Computed values

Within optB86b-vdW, Al3U (Pm-3m, #221) is found to have a spin magnetic moment μ_S on the uranium atom of 2.04 Bohr magnetons.